We ran MACE-MPA-0 (machine-learned potential) on HfZr4C4N (I4/mmm) and found that its compression modulus is 271 GPa.

We ran LDA on hexagonal TiPtGa(11$\bar{2}$0) surface (P6$_{3}$/mmc, hexagonal) (6.5 Å thick film) (remark: doubtful: it includes the strain energy of another functional's geometry) and found that its specific surface energy is 2.20 J m⁻².

We ran r²SCAN on Va$_\text{S}^{×}$ in orthorhombic Rb$_{2}$Ni$_{3}$S$_{4}$ (Fmmm, orthorhombic) (36-atom supercell, referenced to the pure elements) and found that its energy of formation is 2.55 eV.

We ran optB88-vdW on rhombohedral Y$_{4}$Ir$_{2}$Pd (R$\bar{3}$m, rhombohedral) and found that its mean density of states in a window of roughly ±0.2 eV centred on E$_{F}$ is 0.513 states/eV per atom.